crystal, symmetry, system, functional, remark, density of states within about 0.4 eV of the Fermi level [states/eV per atom]
tetragonal Hf4NbC2N3, "I4mm, #107", "H_{i}^0 defect, supercell of 50 atoms", r2SCAN, -, 0.276
layered perovskite Sr2RuO4, -, "Y_{Sr} defect, 1/10 substitution", PBEsol, -, 0.458
B2 YbZn, -, "Li_{Zn} defect, 1/16 substitution", PBEsol, doubtful, 4.653
monoclinic Sr2ZnGa2, "C2/m, #12", "v_{Ga}^0 defect (9-fold site), supercell of 30 atoms", PBEsol, -, 0.623